Computed values

formula, symmetry, system, measured, theory, remark, electron affinity [eV]
PbSn₄Se₅ (100) surface, "C2/m, #12", 6.1 Å film, -, DFT-PBEsol, "doubtful: the cells may differ in a second way, such as a distortion that only some of them made, so their differences needn't come from the stated change", 4.2
In5Ga3Te4Se4, Cm, "sheet, 1 layer", -, rVV10, doubtful, 4.5
HfPt₃Se₈, -, sheet, -, DFT-PBEsol, -, 4.6
MgAl2Se4, -, sheet, -, DFT (LDA), -, 4.0
BaAgSeF (100) surface, "P4/nmm, #129", 6.5 Å film, -, optPBE-vdW, -, 2.9
zinc-blende beryllium polonide (110) surface, "F4̄3m, #216", 10.3 Å film, -, DFT-PBEsol, -, 3.6
Zn2STe, R3m, "(11-20) surface, 8.1 Å film", -, SCAN, -, 3.5
γ-MnO2, C2/m, "(001) surface, 6.0 Å film", "MnO2 (β, P42/mnm): electron affinity = 5.29 eV (pyrolytic, high vacuum after heat treatment)", DFT-HSE06, not the ground state, 6.8
BaNiGe (010) surface, "Pnma, #62", 4.2 Å film, -, DFT-r2SCAN, -, 2.2
silver mercury iodide (Ag₂HgI₄), "I4̄2m, #121", "(101) surface plane, 17.0 Å film", -, DFT-PBEsol, -, 4.4
SrZn₂P₂ (100) surface, "I4/mmm, #139", 11.7 Å film, -, DFT-PBEsol, -, 3.6
RbAu₂PSe₄ (010) surface, "I222, #23", 8.0 Å film, -, DFT-PBEsol, -, 3.5